Relaxed structures from a DFT study of W on Si's site at the C core of the basal 90° Shockley partial in SiC (P63mc)

They can include metastable forms and reference structures, such as a clean host or a free molecule. Learned potentials proposed many of the starting structures, and made any amorphous part.

The host after the guest has left (448 C and 448 Si atoms), relaxed in r2SCAN:
896
Lattice="19.5527 -20.1928 -1.5565 17.7566 20.1928 1.5522 0 0 12.3107" pbc="T T T"
Si 8.974 -2.395 -0.159
C 17.577 -17.966 -0.032
Si 19.367 -17.34 -0.034
C 19.451 -15.447 -0.029
Si 15.936 -14.799 -0.022
Si 21.238 -14.818 -0.033
C 15.969 -12.909 -0.017
C 21.281 -12.916 -0.025
Si 14.204 -12.282 -0.013
Si 19.51 -12.286 -0.021
Si 24.847 -12.3 -0.028
C 14.206 -10.41 -0.009
C 19.52 -10.395 -0.013
C 24.863 -10.39 -0.018
Si 12.431 -9.803 -0.011
Si 17.742 -9.767 -0.008
Si 28.432 -9.758 -0.017
Si 23.082 -9.75 -0.015
C 12.419 -7.934 -0.013
C 17.723 -7.875 0
C 23.076 -7.84 -0.006
C 28.443 -7.829 -0.01
Si 8.885 -7.348 -0.027
Si 14.176 -7.294 -0.001
Si 19.491 -7.24 -0.001
Si 24.858 -7.194 -0.007
Si 30.237 -7.205 -0.019
C 8.891 -5.492 -0.049
C 14.137 -5.418 0.01
C 19.438 -5.35 0.006
C 24.83 -5.282 0.001
C 30.265 -5.288 -0.025
Si 10.652 -4.899 0.006
Si 5.422 -4.791 -0.034
Si 15.875 -4.752 0.015
Si 21.202 -4.704 0.001
Si 32.087 -4.69 -0.019
Si 26.62 -4.616 0.032
C 10.657 -3.065 0.046
C 5.508 -2.9 -0.043
C 15.765 -2.859 0.032
C 21.084 -2.809 0.002
C 32.169 -2.784 -0.028
Si 3.791 -2.226 -0.032
Si 19.262 -2.197 0.015
Si 24.641 -2.114 0.018
Si 30.379 -2.108 -0.035
C 3.967 -0.328 -0.026
C 19.045 -0.312 0.02
C 36.013 -0.303 -0.027
Si 17.226 0.308 0.046
C 26.564 -2.682 0.093
Si 13.972 -2.26 0.052
C 13.669 -0.379 0.125
Si 11.787 0.19 0.235
Si 27.165 0.537 0.374
Si 8.568 0.206 1.171
C 8.116 -2.978 1.418
C 6.701 -0.368 1.418
Si 25.075 0.536 1.411
C 8.791 2.099 1.415
C 20.228 -17.975 1.507
Si 22.034 -17.354 1.503
C 22.114 -15.458 1.506
C 16.803 -15.434 1.514
Si 18.581 -14.807 1.51
Si 23.912 -14.839 1.504
C 13.324 -12.888 1.526
C 18.621 -12.912 1.517
C 23.949 -12.929 1.512
Si 16.855 -12.284 1.521
Si 22.174 -12.289 1.515
C 11.549 -10.419 1.53
C 16.861 -10.402 1.528
C 22.189 -10.389 1.523
C 27.538 -10.403 1.522
Si 9.772 -9.814 1.525
Si 15.085 -9.784 1.531
Si 20.407 -9.759 1.528
Si 25.759 -9.748 1.522
C 9.769 -7.951 1.514
C 15.067 -7.902 1.537
C 20.392 -7.86 1.536
C 25.763 -7.827 1.53
Si 11.54 -7.351 1.531
Si 16.826 -7.261 1.54
Si 22.167 -7.222 1.534
Si 27.55 -7.184 1.534
C 11.529 -5.5 1.541
C 6.276 -5.437 1.502
C 16.776 -5.375 1.55
C 22.119 -5.328 1.54
C 27.559 -5.265 1.547
Si 8.046 -4.853 1.478
Si 18.528 -4.727 1.547
Si 23.892 -4.673 1.539
Si 29.388 -4.655 1.529
C 2.906 -2.856 1.51
C 23.774 -2.779 1.542
C 29.457 -2.758 1.528
Si 6.431 -2.263 1.462
Si 21.936 -2.173 1.545
Si 33.123 -2.174 1.514
C 1.347 -0.31 1.522
C 21.686 -0.291 1.543
C 33.363 -0.282 1.488
Si 3.15 0.314 1.517
Si 35.164 0.336 1.505
Si 29.926 0.393 1.518
C 3.34 2.206 1.513
Si 5.158 2.822 1.499
Si 31.855 2.891 1.534
C 5.234 4.717 1.512
C 31.918 4.776 1.535
Si 7.04 5.325 1.505
Si 28.421 5.454 1.546
C 7.07 7.242 1.526
C 12.428 7.209 1.55
C 17.791 7.25 1.548
C 23.114 7.285 1.549
C 28.422 7.318 1.543
Si 10.646 7.852 1.543
Si 16.005 7.865 1.548
Si 21.338 7.891 1.546
Si 26.647 7.913 1.549
C 10.655 9.772 1.543
C 16.005 9.762 1.544
C 21.329 9.77 1.541
C 26.642 9.774 1.54
Si 14.228 10.4 1.544
Si 19.559 10.4 1.541
Si 24.867 10.386 1.539
C 14.255 12.308 1.543
C 19.578 12.293 1.536
C 24.869 12.256 1.53
Si 16.045 12.93 1.54
Si 21.354 12.909 1.532
C 16.104 14.825 1.537
C 21.401 14.794 1.525
Si 17.901 15.454 1.532
C 18.015 17.351 1.529
Si 16.264 17.995 1.532
Si 13.259 -4.817 1.557
C 13.199 -2.933 1.589
C 18.411 -2.834 1.554
Si 11.432 -2.403 1.615
Si 16.607 -2.22 1.569
Si 27.663 -2.092 1.607
C 16.373 -0.335 1.589
Si 14.541 0.274 1.635
Si 19.886 0.329 1.56
C 14.363 2.166 1.585
C 19.716 2.221 1.559
C 30.08 2.286 1.553
C 24.904 2.387 1.557
Si 10.659 2.684 1.556
Si 16.136 2.815 1.571
Si 21.46 2.866 1.551
Si 26.657 2.99 1.604
C 10.642 4.617 1.552
C 16.053 4.706 1.558
C 21.388 4.751 1.552
C 26.659 4.845 1.574
Si 12.437 5.288 1.557
Si 17.826 5.353 1.553
Si 23.14 5.405 1.555
C 28.156 -0.24 1.736
C 11.008 -0.571 1.89
C 9.426 -0.562 2.574
Si 9.008 -2.391 2.932
C 17.572 -17.964 3.047
Si 19.362 -17.337 3.043
C 19.448 -15.445 3.048
Si 21.235 -14.816 3.045
Si 8.887 -7.35 3.048
C 8.898 -5.494 3.027
Si 5.439 -4.778 3.037
C 5.548 -2.882 3.016
Si 3.823 -2.222 3.036
C 4.048 -0.327 3.033
C 24.404 -0.235 3.008
C 30.82 -0.25 3.008
Si 5.88 0.282 3
Si 32.564 0.359 3.04
C 6.058 2.171 3.024
Si 7.899 2.759 2.983
C 7.937 4.667 3.035
Si 15.946 -14.785 3.056
C 15.976 -12.901 3.061
C 21.279 -12.915 3.052
Si 14.207 -12.284 3.066
Si 19.508 -12.286 3.057
Si 24.85 -12.302 3.051
C 14.209 -10.413 3.071
C 19.519 -10.394 3.066
C 24.865 -10.391 3.06
Si 12.434 -9.809 3.07
Si 17.741 -9.769 3.07
Si 23.083 -9.75 3.063
Si 28.432 -9.756 3.064
C 12.425 -7.944 3.072
C 17.721 -7.877 3.078
C 23.077 -7.84 3.071
C 28.444 -7.827 3.073
Si 14.18 -7.3 3.079
Si 19.489 -7.241 3.077
Si 24.859 -7.195 3.07
Si 30.237 -7.204 3.073
C 14.146 -5.427 3.091
C 19.436 -5.352 3.084
C 24.833 -5.285 3.073
C 30.266 -5.288 3.08
Si 10.662 -4.915 3.087
Si 15.883 -4.755 3.094
Si 21.2 -4.706 3.08
Si 32.093 -4.697 3.066
Si 26.623 -4.618 3.076
C 10.679 -3.085 3.133
C 15.784 -2.862 3.111
C 21.079 -2.814 3.083
C 32.187 -2.802 3.067
C 26.571 -2.686 3.079
Si 13.998 -2.264 3.133
Si 19.262 -2.199 3.093
Si 24.681 -2.117 3.05
Si 30.416 -2.112 3.063
C 19.038 -0.316 3.093
C 36.006 -0.3 3.055
Si 0.509 0.326 3.063
Si 17.236 0.308 3.114
Si 22.547 0.361 3.061
C 11.638 2.081 3.123
C 17.059 2.201 3.106
C 22.347 2.248 3.092
C 32.708 2.253 3.065
C 27.522 2.375 3.149
Si 13.431 2.767 3.118
Si 18.814 2.842 3.096
Si 24.064 2.93 3.107
Si 34.482 2.87 3.059
Si 29.273 2.996 3.089
C 13.359 4.668 3.099
C 18.731 4.73 3.091
C 24.024 4.802 3.105
C 29.296 4.847 3.08
Si 9.745 5.28 3.079
Si 15.142 5.328 3.095
Si 20.492 5.375 3.089
Si 25.777 5.444 3.109
Si 31.066 5.431 3.076
C 9.752 7.21 3.082
C 15.113 7.234 3.089
C 20.458 7.265 3.085
C 25.765 7.31 3.092
Si 7.973 7.87 3.07
Si 13.325 7.854 3.087
Si 18.678 7.88 3.085
Si 23.99 7.905 3.087
Si 29.308 7.912 3.083
C 13.329 9.763 3.083
C 18.673 9.769 3.081
C 23.983 9.773 3.079
Si 11.552 10.419 3.081
Si 16.899 10.4 3.081
Si 22.213 10.398 3.078
C 11.571 12.344 3.083
C 16.925 12.299 3.078
C 22.225 12.282 3.071
Si 18.707 12.924 3.075
Si 23.999 12.882 3.067
Si 13.37 12.951 3.08
C 18.766 14.815 3.07
C 13.418 14.851 3.077
Si 20.552 15.442 3.065
Si 15.229 15.468 3.075
C 15.336 17.367 3.071
Si 18.923 17.986 3.069
C 13.715 -0.38 3.204
Si 11.843 0.178 3.325
Si 27.873 0.562 3.443
Si 8.646 0.21 4.273
C 8.134 -2.981 4.493
Si 6.455 -2.266 4.541
C 6.778 -0.374 4.509
Si 29.968 0.537 4.466
C 8.83 2.1 4.492
C 20.229 -17.974 4.575
Si 22.034 -17.353 4.57
C 22.113 -15.457 4.578
C 16.8 -15.436 4.592
Si 18.578 -14.808 4.589
Si 23.912 -14.84 4.574
C 13.321 -12.896 4.605
C 18.62 -12.912 4.596
C 23.948 -12.929 4.586
Si 16.855 -12.284 4.602
Si 22.174 -12.289 4.591
C 11.55 -10.419 4.61
C 16.861 -10.401 4.609
C 22.189 -10.389 4.601
C 27.538 -10.403 4.599
Si 9.774 -9.817 4.602
Si 15.085 -9.784 4.612
Si 20.408 -9.758 4.605
Si 25.76 -9.747 4.6
C 9.771 -7.955 4.589
C 15.067 -7.902 4.62
C 20.393 -7.858 4.614
C 25.762 -7.824 4.608
Si 11.543 -7.355 4.612
Si 16.827 -7.261 4.62
Si 22.17 -7.219 4.611
Si 27.546 -7.175 4.612
C 11.536 -5.505 4.625
C 6.282 -5.436 4.575
C 16.778 -5.377 4.631
C 22.126 -5.322 4.617
C 27.536 -5.241 4.625
Si 8.056 -4.856 4.557
Si 13.269 -4.823 4.636
Si 18.53 -4.728 4.627
Si 23.904 -4.666 4.612
Si 29.342 -4.603 4.606
C 2.92 -2.85 4.579
C 18.417 -2.836 4.635
C 23.808 -2.763 4.606
C 29.339 -2.63 4.6
Si 16.62 -2.222 4.649
Si 21.947 -2.171 4.615
Si 33.134 -2.175 4.596
C 1.391 -0.31 4.597
C 21.686 -0.292 4.593
C 33.363 -0.283 4.593
Si 3.226 0.308 4.597
Si 19.883 0.328 4.622
Si 35.162 0.338 4.596
Si 25.113 0.388 4.606
C 3.369 2.199 4.595
C 19.71 2.22 4.634
C 24.951 2.285 4.638
C 30.137 2.388 4.616
Si 10.693 2.698 4.626
Si 5.197 2.794 4.588
Si 16.151 2.822 4.645
Si 21.453 2.866 4.629
Si 31.888 2.933 4.607
C 10.655 4.627 4.626
C 5.249 4.699 4.596
C 16.062 4.712 4.634
C 21.385 4.752 4.628
C 26.657 4.832 4.65
C 31.937 4.805 4.611
Si 7.054 5.311 4.589
Si 12.447 5.297 4.633
Si 17.831 5.356 4.63
Si 23.134 5.418 4.631
Si 28.421 5.443 4.63
C 7.074 7.234 4.606
C 12.432 7.216 4.627
C 17.794 7.252 4.625
C 23.11 7.293 4.626
C 28.422 7.311 4.624
Si 10.649 7.856 4.62
Si 16.008 7.869 4.625
Si 21.336 7.895 4.624
Si 26.648 7.911 4.628
C 10.656 9.775 4.62
C 16.006 9.765 4.621
C 21.329 9.774 4.618
C 26.642 9.771 4.618
Si 14.229 10.403 4.62
Si 19.56 10.403 4.618
Si 24.868 10.386 4.616
C 14.255 12.311 4.618
C 19.582 12.296 4.613
C 24.871 12.257 4.606
Si 16.046 12.932 4.616
Si 21.359 12.914 4.609
C 16.104 14.827 4.613
C 21.413 14.802 4.601
Si 17.902 15.456 4.609
C 18.016 17.354 4.607
Si 16.262 17.996 4.61
C 13.223 -2.944 4.666
Si 11.464 -2.416 4.69
Si 27.379 -2.063 4.674
C 16.411 -0.336 4.661
Si 14.607 0.281 4.694
C 14.387 2.174 4.656
Si 26.663 2.971 4.677
C 26.89 -0.232 4.801
C 11.095 -0.584 4.957
C 9.562 -0.557 5.631
Si 9.013 -2.386 6.008
C 17.575 -17.965 6.119
Si 19.364 -17.339 6.115
C 19.449 -15.447 6.124
Si 15.936 -14.799 6.133
Si 21.235 -14.817 6.119
C 15.969 -12.909 6.139
C 21.279 -12.915 6.128
Si 14.205 -12.283 6.143
Si 19.509 -12.286 6.134
Si 24.849 -12.301 6.125
C 14.207 -10.412 6.149
C 19.52 -10.394 6.143
C 24.864 -10.391 6.136
Si 17.742 -9.767 6.148
Si 23.082 -9.75 6.14
Si 28.433 -9.756 6.139
C 23.076 -7.84 6.149
C 28.444 -7.827 6.146
Si 8.89 -7.357 6.123
Si 24.858 -7.194 6.148
Si 30.237 -7.204 6.137
C 8.903 -5.508 6.099
C 30.264 -5.287 6.131
Si 5.433 -4.793 6.109
Si 32.086 -4.689 6.136
C 5.538 -2.9 6.08
C 32.168 -2.784 6.127
Si 3.828 -2.227 6.115
Si 30.378 -2.108 6.12
C 4.12 -0.336 6.144
C 24.227 -0.26 6.112
C 36.022 -0.302 6.122
C 30.642 -0.218 6.072
Si 0.514 0.326 6.124
Si 22.481 0.352 6.143
Si 32.496 0.369 6.111
C 6.115 2.145 6.13
C 32.695 2.254 6.143
Si 7.967 2.723 6.08
Si 34.477 2.867 6.14
C 7.958 4.648 6.121
Si 7.975 7.871 6.146
C 22.227 12.282 6.148
Si 24.002 12.882 6.142
C 18.769 14.817 6.146
Si 20.558 15.444 6.139
Si 18.936 17.987 6.141
Si 12.432 -9.806 6.152
C 12.422 -7.938 6.158
C 17.723 -7.875 6.157
Si 14.178 -7.296 6.163
Si 19.491 -7.24 6.155
C 14.144 -5.42 6.178
C 19.439 -5.351 6.163
C 24.83 -5.282 6.156
Si 10.662 -4.91 6.165
Si 15.884 -4.755 6.175
Si 21.203 -4.704 6.158
Si 26.62 -4.616 6.187
C 10.678 -3.082 6.2
C 15.79 -2.864 6.193
C 21.086 -2.809 6.159
C 26.563 -2.682 6.248
Si 14.011 -2.263 6.208
Si 19.266 -2.198 6.172
Si 24.639 -2.114 6.174
C 13.811 -0.373 6.244
C 19.052 -0.313 6.178
Si 6.027 0.248 6.155
Si 17.239 0.309 6.202
C 11.689 2.112 6.181
C 17.057 2.202 6.19
C 22.337 2.247 6.164
C 27.509 2.353 6.228
Si 13.461 2.791 6.188
Si 18.815 2.841 6.178
Si 24.058 2.934 6.161
Si 29.264 2.944 6.172
C 13.376 4.686 6.175
C 18.732 4.729 6.171
C 24.02 4.803 6.163
C 29.289 4.816 6.166
Si 9.757 5.287 6.156
Si 15.153 5.337 6.172
Si 20.493 5.374 6.168
Si 25.776 5.441 6.183
Si 31.06 5.42 6.154
C 9.755 7.215 6.158
C 15.119 7.239 6.166
C 20.459 7.265 6.163
C 25.765 7.308 6.169
Si 13.331 7.86 6.163
Si 18.679 7.881 6.163
Si 23.99 7.905 6.164
Si 29.308 7.912 6.161
C 13.333 9.765 6.16
C 18.673 9.769 6.158
C 23.983 9.772 6.156
Si 11.555 10.415 6.16
Si 16.899 10.401 6.159
Si 22.214 10.398 6.155
C 11.577 12.333 6.161
C 16.925 12.301 6.155
Si 13.373 12.948 6.16
Si 18.708 12.925 6.151
C 13.424 14.848 6.159
Si 15.232 15.467 6.153
C 15.342 17.365 6.15
Si 12.026 0.217 6.319
Si 27.165 0.537 6.529
Si 9.438 0.207 7.409
C 8.089 -3.034 7.529
Si 22.027 -17.354 7.642
Si 23.909 -14.837 7.645
Si 8.042 -4.88 7.617
C 2.911 -2.861 7.65
Si 6.394 -2.349 7.645
C 33.363 -0.282 7.639
Si 3.176 0.308 7.648
Si 25.074 0.536 7.566
C 8.966 2.098 7.576
Si 5.182 2.801 7.648
C 20.224 -17.977 7.651
C 22.111 -15.458 7.653
C 16.803 -15.435 7.669
Si 18.58 -14.808 7.665
C 13.323 -12.889 7.682
C 18.621 -12.912 7.672
C 23.947 -12.928 7.661
Si 16.855 -12.284 7.677
Si 22.173 -12.288 7.668
C 11.548 -10.419 7.689
C 16.861 -10.402 7.685
C 22.189 -10.389 7.678
C 27.538 -10.403 7.675
Si 9.773 -9.812 7.683
Si 15.086 -9.784 7.689
Si 20.407 -9.759 7.683
Si 25.759 -9.748 7.677
C 9.768 -7.947 7.672
C 15.068 -7.901 7.698
C 20.392 -7.86 7.692
C 25.763 -7.827 7.685
Si 11.536 -7.337 7.697
Si 16.828 -7.26 7.699
Si 22.167 -7.222 7.689
Si 27.55 -7.184 7.689
C 11.521 -5.478 7.714
C 6.266 -5.449 7.655
C 16.778 -5.375 7.711
C 22.119 -5.328 7.696
C 27.559 -5.265 7.702
Si 13.251 -4.796 7.714
Si 18.53 -4.727 7.706
Si 23.893 -4.673 7.694
Si 29.388 -4.655 7.685
C 13.18 -2.905 7.74
C 18.416 -2.834 7.714
C 23.774 -2.779 7.699
C 29.457 -2.758 7.683
Si 11.412 -2.318 7.733
Si 16.615 -2.219 7.733
Si 21.936 -2.173 7.702
Si 33.123 -2.174 7.667
C 1.362 -0.312 7.655
C 21.685 -0.291 7.702
Si 19.883 0.329 7.721
Si 35.163 0.336 7.652
Si 29.925 0.393 7.673
C 3.354 2.2 7.657
C 14.372 2.175 7.747
C 19.714 2.221 7.718
C 30.08 2.286 7.708
C 24.904 2.387 7.713
Si 10.748 2.758 7.7
Si 16.144 2.82 7.731
Si 21.459 2.866 7.708
Si 31.855 2.891 7.689
C 5.244 4.704 7.662
C 10.682 4.661 7.702
C 16.059 4.711 7.715
C 21.388 4.751 7.708
C 26.659 4.845 7.73
C 31.918 4.776 7.691
Si 7.051 5.313 7.654
Si 12.463 5.315 7.712
Si 17.83 5.355 7.71
Si 23.14 5.405 7.711
Si 28.421 5.454 7.702
C 7.073 7.236 7.678
C 12.439 7.226 7.704
C 17.793 7.252 7.703
C 23.114 7.285 7.704
C 28.422 7.317 7.699
Si 10.651 7.856 7.699
Si 16.008 7.87 7.705
Si 21.338 7.891 7.701
Si 26.647 7.913 7.705
C 10.657 9.774 7.698
C 16.006 9.765 7.699
C 21.33 9.77 7.695
C 26.642 9.774 7.697
Si 14.229 10.402 7.7
Si 19.56 10.401 7.696
Si 24.867 10.386 7.693
C 14.256 12.309 7.698
C 19.58 12.294 7.69
C 24.87 12.256 7.683
Si 16.046 12.931 7.694
Si 21.357 12.91 7.686
C 16.106 14.826 7.691
C 21.409 14.795 7.676
Si 17.904 15.454 7.684
C 18.02 17.351 7.678
Si 16.268 17.996 7.684
Si 27.662 -2.092 7.762
C 6.774 -0.514 7.84
C 11.176 -0.425 7.835
C 16.392 -0.334 7.756
Si 14.574 0.282 7.799
Si 26.657 2.99 7.759
C 28.155 -0.24 7.891
C 8.28 -0.533 8.628
Si 8.813 -2.362 9.078
Si 7.927 2.727 9.116
C 17.573 -17.966 9.2
Si 19.363 -17.341 9.195
C 19.449 -15.448 9.202
Si 15.947 -14.785 9.211
Si 21.236 -14.818 9.196
C 15.975 -12.901 9.217
C 21.279 -12.916 9.206
Si 14.206 -12.283 9.222
Si 19.508 -12.287 9.212
Si 24.848 -12.301 9.202
C 14.207 -10.412 9.227
C 19.52 -10.395 9.221
C 24.864 -10.391 9.214
Si 12.433 -9.804 9.227
Si 17.742 -9.769 9.226
Si 23.082 -9.75 9.218
Si 28.432 -9.757 9.219
C 12.422 -7.936 9.23
C 17.723 -7.877 9.235
C 23.077 -7.84 9.226
C 28.443 -7.828 9.228
Si 8.886 -7.342 9.206
Si 14.177 -7.29 9.235
Si 19.49 -7.241 9.233
Si 24.859 -7.195 9.225
Si 30.237 -7.205 9.229
C 8.885 -5.482 9.185
C 14.138 -5.412 9.248
C 19.437 -5.352 9.242
C 24.833 -5.286 9.229
C 30.267 -5.288 9.236
Si 5.418 -4.81 9.201
Si 10.625 -4.838 9.229
Si 21.2 -4.706 9.237
Si 32.093 -4.697 9.221
Si 26.623 -4.618 9.232
C 5.505 -2.932 9.189
C 21.078 -2.814 9.241
C 32.188 -2.802 9.222
C 26.572 -2.686 9.235
Si 3.793 -2.24 9.192
Si 24.681 -2.117 9.206
Si 30.416 -2.112 9.218
C 3.963 -0.341 9.197
C 36.001 -0.301 9.198
C 24.404 -0.235 9.164
C 30.821 -0.25 9.162
Si 0.499 0.324 9.199
Si 5.752 0.253 9.207
Si 22.547 0.362 9.218
Si 32.566 0.359 9.193
C 6.053 2.145 9.173
C 22.346 2.248 9.248
C 32.708 2.252 9.22
Si 34.483 2.869 9.213
Si 29.273 2.996 9.245
C 7.943 4.65 9.176
C 18.73 4.73 9.249
C 29.296 4.847 9.235
Si 9.749 5.279 9.231
Si 20.492 5.375 9.246
Si 31.066 5.431 9.232
C 9.752 7.209 9.236
C 15.116 7.236 9.245
C 20.458 7.265 9.241
C 25.765 7.31 9.248
Si 7.974 7.87 9.222
Si 13.327 7.858 9.246
Si 18.678 7.879 9.241
Si 23.99 7.906 9.242
Si 29.307 7.911 9.239
C 13.33 9.765 9.241
C 18.672 9.767 9.236
C 23.983 9.773 9.234
Si 11.552 10.419 9.238
Si 16.898 10.4 9.238
Si 22.212 10.395 9.233
C 11.571 12.344 9.239
C 16.924 12.299 9.233
C 22.222 12.276 9.226
Si 18.706 12.922 9.229
Si 23.995 12.874 9.22
Si 13.37 12.951 9.235
C 18.766 14.813 9.223
C 13.418 14.851 9.232
Si 20.554 15.436 9.214
Si 15.23 15.468 9.228
C 15.336 17.366 9.222
Si 18.928 17.984 9.212
Si 15.877 -4.75 9.251
C 10.579 -2.942 9.254
C 15.769 -2.856 9.268
Si 13.977 -2.251 9.287
Si 19.26 -2.198 9.254
C 19.032 -0.314 9.258
Si 17.227 0.309 9.287
C 11.644 2.119 9.288
C 17.054 2.202 9.271
C 27.522 2.374 9.305
Si 13.436 2.778 9.285
Si 18.812 2.842 9.256
Si 24.064 2.93 9.263
C 13.365 4.677 9.257
C 24.024 4.802 9.26
Si 15.146 5.332 9.254
Si 25.777 5.444 9.264
C 13.686 -0.372 9.358
Si 11.807 0.221 9.427
Si 27.874 0.562 9.599
Si 8.285 0.209 10.434
Si 29.97 0.537 10.621
C 20.224 -17.976 10.733
Si 22.026 -17.352 10.726
C 22.112 -15.457 10.733
C 16.802 -15.437 10.748
Si 18.581 -14.81 10.745
Si 23.908 -14.834 10.727
C 23.948 -12.926 10.74
Si 22.174 -12.288 10.746
C 9.767 -7.945 10.747
C 6.26 -5.455 10.741
Si 8.023 -4.865 10.716
C 8.055 -3.005 10.666
C 2.899 -2.86 10.738
Si 6.371 -2.286 10.727
C 1.335 -0.313 10.744
C 21.687 -0.291 10.75
C 33.365 -0.283 10.747
Si 3.133 0.309 10.741
Si 35.163 0.336 10.749
C 8.756 2.082 10.661
C 3.34 2.201 10.736
Si 5.163 2.813 10.719
C 5.237 4.711 10.736
Si 7.045 5.314 10.726
C 13.32 -12.895 10.76
C 18.622 -12.914 10.751
Si 16.855 -12.284 10.757
C 11.548 -10.418 10.763
C 16.86 -10.401 10.764
C 22.189 -10.389 10.756
C 27.537 -10.405 10.753
Si 9.772 -9.81 10.759
Si 15.086 -9.782 10.765
Si 20.408 -9.758 10.761
Si 25.759 -9.748 10.755
C 15.067 -7.899 10.771
C 20.394 -7.858 10.769
C 25.762 -7.825 10.763
Si 11.533 -7.331 10.758
Si 16.826 -7.259 10.774
Si 22.17 -7.219 10.767
Si 27.546 -7.176 10.768
C 11.512 -5.466 10.761
C 16.775 -5.374 10.785
C 22.126 -5.322 10.773
C 27.537 -5.241 10.781
Si 13.248 -4.802 10.786
Si 18.526 -4.726 10.782
Si 23.904 -4.666 10.768
Si 29.342 -4.604 10.761
C 13.17 -2.917 10.812
C 18.406 -2.833 10.791
C 23.808 -2.763 10.761
C 29.34 -2.63 10.756
Si 11.397 -2.361 10.835
Si 16.603 -2.218 10.807
Si 21.948 -2.17 10.771
Si 33.134 -2.175 10.75
Si 27.38 -2.063 10.829
C 6.528 -0.386 10.75
C 16.367 -0.334 10.831
Si 19.884 0.329 10.781
Si 25.114 0.388 10.761
C 14.366 2.17 10.828
C 19.711 2.221 10.792
C 24.952 2.285 10.794
C 30.138 2.387 10.772
Si 10.644 2.67 10.79
Si 16.138 2.816 10.81
Si 21.454 2.866 10.785
Si 31.889 2.933 10.763
Si 26.663 2.971 10.832
C 10.635 4.61 10.784
C 16.055 4.707 10.794
C 21.385 4.752 10.784
C 26.657 4.832 10.805
C 31.938 4.804 10.767
Si 12.434 5.286 10.79
Si 17.827 5.353 10.788
Si 23.134 5.418 10.787
Si 28.421 5.443 10.785
C 7.072 7.236 10.753
C 12.427 7.209 10.782
C 17.792 7.25 10.781
C 23.11 7.293 10.781
C 28.421 7.31 10.78
Si 10.646 7.852 10.777
Si 16.006 7.866 10.783
Si 21.335 7.893 10.779
Si 26.648 7.913 10.784
C 10.655 9.772 10.776
C 16.005 9.763 10.778
C 21.327 9.771 10.773
C 26.642 9.774 10.775
Si 14.228 10.402 10.778
Si 19.557 10.399 10.774
Si 24.868 10.387 10.771
C 14.254 12.31 10.775
C 19.575 12.29 10.769
C 24.869 12.259 10.762
Si 16.045 12.931 10.771
Si 21.351 12.904 10.764
C 16.103 14.826 10.767
C 21.397 14.785 10.756
Si 17.901 15.454 10.761
C 18.015 17.352 10.754
Si 16.261 17.995 10.76
Si 14.534 0.277 10.878
C 26.891 -0.232 10.956
C 10.945 -0.533 11.082
C 9.35 -0.567 11.721
C 30.644 -0.218 12.228
Si 7.87 2.763 12.215
C 24.229 -0.26 12.267
Si 0.499 0.325 12.289
Si 5.766 0.289 12.269
Si 22.484 0.352 12.297
Si 32.499 0.369 12.267
C 6.024 2.177 12.262
C 17.055 2.201 12.346
C 22.338 2.247 12.318
C 32.697 2.254 12.299
Si 18.813 2.84 12.333
Si 24.059 2.935 12.316
Si 29.264 2.944 12.327
Si 34.48 2.865 12.296
C 7.926 4.669 12.267
C 13.353 4.666 12.333
C 18.731 4.728 12.327
C 24.021 4.803 12.318
C 29.289 4.816 12.321
Si 9.737 5.275 12.312
Si 15.138 5.325 12.329
Si 20.492 5.374 12.323
Si 25.777 5.441 12.338
Si 31.06 5.42 12.309
C 9.75 7.207 12.315
C 15.112 7.231 12.322
C 20.458 7.264 12.319
C 25.765 7.308 12.324
Si 13.323 7.85 12.32
Si 7.972 7.868 12.3
Si 18.677 7.878 12.319
Si 23.99 7.905 12.32
Si 29.307 7.914 12.315
C 13.33 9.759 12.316
C 18.672 9.767 12.314
C 23.983 9.773 12.312
Si 11.554 10.413 12.315
Si 16.898 10.399 12.315
Si 22.211 10.395 12.311
C 11.577 12.332 12.316
C 16.922 12.298 12.311
C 22.22 12.275 12.304
Si 13.372 12.948 12.315
Si 18.704 12.922 12.307
Si 23.993 12.872 12.302
C 13.424 14.848 12.314
C 18.761 14.813 12.302
Si 20.548 15.436 12.296
Si 15.233 15.467 12.308
C 15.344 17.365 12.304
Si 18.917 17.983 12.296
C 11.618 2.086 12.362
C 27.509 2.353 12.384
Si 13.417 2.765 12.355
